crystal, symmetry, theory, Fermi-level density of states [per eV per atom]
Ni4RuGa5, P4/mmm, r²SCAN, 0.44
Ni2ErB2C, I4/mmm, r²SCAN, 0.55
FeCo3Zn2, Cmmm, r²SCAN, 0.63
Pt3LaGe, Cmcm, r²SCAN, 0.45